r²SCAN predicts that Ti₂Cd₄O (P3̄m1) has a bulk modulus B of 69 GPa.
r²SCAN predicts that RbY2Cl7 (Cmmm) has a calculated band-gap energy of 4.2 eV.
HSE06 predicts that ZnZr(BO₃)₂ (R3̄) has a calculated min. direct gap of 5.95 eV, a mass density of 4.57 g/cm3 and an energy relative to competing phases of 59 meV per atom.
PBE predicts that 211 MAX phase Nb₂AlC has a magnetization M of 0.0 μ_B/atom.
r²SCAN predicts that BaLaTa₂N₅ (P4/mmm) has a formation energy of -1.5 eV/atom.
PBE gives Cs3VS4 (I-43m) a magnetization M of 0.0 μ_B/atom.
r²SCAN gives RbAgF₄ (I4/mcm) a magnetization M of 0.0 μ_B/atom.
r2SCAN+D4 predicts that (PH₃I₂)(PI₂Cl) (P1) has a magnetization M of 0.0 μ_B/atom.